DFT-PBEsol run on AuCo2AlO4 in C2/m finished: calculated density = 8.164 g/cm^3, average nearest-neighbor distance = 1.916 Å, cell parameter a = 12.01 Å, b lattice parameter = 2.871 Å, unit-cell parameter c = 4.834 Å, β (conventional cell) = 97.88 deg